Crystal; Case; Functional; Remark; Result
amorphous SiO₂ film surface with an areal OH density of 4.1/nm²; "reaction O-[C4H12NSi]* + Ta(NMe2)5 → O-Ta(NMe2)4* + [C4H12NSi]NMe2 (Ta(NMe2)5 = pentakis(dimethylamido)tantalum) at a full inhibitor layer of bis(dimethylamino)dimethylsilane (bound by SiMe2(NMe2)2 + H* → SiC4H12N* + C2H7N; 2.1 per nm²), 1.45 nm² surface unit cell, gas-phase pressure of 10 Pa"; transition-state theory on HSE06-D3(BJ)//r2SCAN+rVV10; "not checked against measurements; a higher saddle may lie on the way; an unconfirmed saddle; one patch of a glass that a learned potential made; the slab has a lower form; with estimated vibrations"; "base-10 logarithm of the per-site net rate in s⁻¹ at 150 °C, assuming no competing reactions -39.9; base-10 logarithm of the per-site net rate in s⁻¹ at 250 °C, assuming no competing reactions -33.4; base-10 logarithm of the per-site net rate in s⁻¹ at 350 °C, assuming no competing reactions -29.0"
a-Si₃N₄ with 4.3 NH₂/nm² and 4.3 NH/nm²; "reaction RuO4 → RuO4* (in which the surface's Si-N bond parts) at a full inhibitor layer of trichloro(propyl)silane (bound by Si(nPr)Cl3 + H* → SiC3H7Cl2* + HCl; 2.6 per nm²), 1.16 nm² surface unit cell, gas-phase pressure of 10 Pa"; transition-state theory on HSE06-D3(BJ)//r2SCAN+rVV10; "not checked against measurements; from a constrained structure, not a true saddle; its edge-sharing tetrahedra may be unusually reactive; its electronic state is in doubt; one patch of a glass that a learned potential made; the final products' energy is unknown; the slab has a lower form; with estimated vibrations"; "base-10 logarithm of the per-site net rate in s⁻¹ at 150 °C, assuming no competing reactions -46.5; base-10 logarithm of the per-site net rate in s⁻¹ at 250 °C, assuming no competing reactions -37.5; base-10 logarithm of the per-site net rate in s⁻¹ at 350 °C, assuming no competing reactions -31.3"
amorphous Al₂O₃ film surface with an areal OH density of 7.2/nm²; "reaction Ti(NMe2)4 → TiC8H24N4(H)* (in which the surface's O-H bond parts, with what it took from the surface in brackets; Ti(NMe2)4 = tetrakis(dimethylamido)titanium), 1.11 nm² surface unit cell, gas-phase pressure of 10 Pa"; transition-state theory on ωB97M-V//r2SCAN+rVV10; "r2SCAN+rVV10 missed its lab check on sticking probabilities; no saddle was found; one patch of a glass that a learned potential made; the product can fall back, so it assumes a further step that takes 1 s; the slab has a lower form"; "base-10 logarithm of the per-site net rate in s⁻¹ at 150 °C, assuming no competing reactions 4.2; base-10 logarithm of the per-site net rate in s⁻¹ at 250 °C, assuming no competing reactions 1.1; base-10 logarithm of the per-site net rate in s⁻¹ at 350 °C, assuming no competing reactions -2.0; base-10 logarithm of the per-site net rate in s⁻¹ at 450 °C, assuming no competing reactions -4.3"
bare TiN(100) slab; "reaction [C5H9O2]* + MoO2Cl2 → Cl* + [C5H9O2]MoO2Cl* at a full inhibitor layer of pivalic acid (bound by tBuCOOH → C5H9O2* + ½ H2; 3.9 per nm²), 1.78 nm² surface unit cell, gas-phase pressure of 10 Pa"; transition-state theory on optB88-vdW//r2SCAN+rVV10; "not checked against measurements; from a constrained structure, not a true saddle; its electronic state is in doubt; the adsorbed precursor is ionized, so this holds only at about one per cell; the final products' energy is unknown; the reference layer relaxed to a lower form; with estimated vibrations"; "base-10 logarithm of the per-site net rate in s⁻¹ at 250 °C, assuming no competing reactions -29.9; base-10 logarithm of the per-site net rate in s⁻¹ at 400 °C, assuming no competing reactions -23.7; base-10 logarithm of the per-site net rate in s⁻¹ at 550 °C, assuming no competing reactions -19.7"